Computed values

| Formula | Symmetry | Case | Method | Remark | ¹³⁹La isotropic hyperfine coupling constant [MHz] | Axial component T of the ¹³⁹La A-tensor (A∥ = a_iso + 2T) [MHz] |
|---|---|---|---|---|---|---|
| hexagonal La2O3 | P-3m1, No. 164 | substitutional Mn on the La site, charge 0, spin 2, about C1 symmetry, nucleus: La with 7 O at 2.34 to 2.98 Å, 3.91 Å from the atom with the most spin | HSE06 hybrid DFT | hardly checked against measurements for such a metal; the isotropic part lacks core polarization | 3.43 | 0.33 |